First-principles data

At the WC level, ZrCu$_2$Cs$_2$Te$_4$ (C222) (-1.5% (001) biaxial strain) shows a strain energy per atom of 2.626 meV per atom and a half-trace of the in-plane stress tensor (compression negative) of -0.940 GPa. According to r2SCAN, rock-salt ZnO (ε_[111] = -0.5%, uniaxial) has a strain energy per atom of 0.185 meV per atom and a uniaxial stress (tension positive) of -1.226 GPa. According to PBEsol, orthorhombic-I HfO$_2$ (ε_[100] = -1%, uniaxial) has a strain energy per atom of 1.222 meV per atom and a uniaxial stress (tension positive) of -3.319 GPa. According to PBEsol, Sn$_2$Pb$_3$Se$_5$ (I4/mmm) (under biaxial strain of +1% in the (001) plane, other dimensions fixed) has a strain energy per atom of 2.413 meV per atom and a half-trace of the in-plane stress tensor (compression negative) of 1.405 GPa. At the PBEsol level, WCuRbO$_4$ (I$\bar{4}$) (+1.5% (001) biaxial strain) shows a strain energy per atom of 0.817 meV per atom and a half-trace of the in-plane stress tensor (compression negative) of 0.689 GPa. At the rigid-ion Morse (force field) level, orthorhombic ZrSrO$_3$ (Pnma) (+3% (100) biaxial strain) shows a strain energy per atom of 20.01 meV per atom and a half-trace of the in-plane stress tensor (compression negative) of 7.322 GPa. According to SevenNet-l3i5 (machine-learned potential), Al$_3$Ru$_2$ (I4/mmm) (ε_[100] = -1.5%, uniaxial) has a strain energy per atom of 0.861 meV per atom and a uniaxial stress (tension positive) of -1.362 GPa. At the PET-MAD-S 1.6 (machine-learned potential) level, ZrTiN2 (C2) (-4.5% biaxial strain in the (010) plane) shows a strain energy per atom of 68.42 meV per atom and a half-trace of the in-plane stress tensor (compression negative) of -24.06 GPa.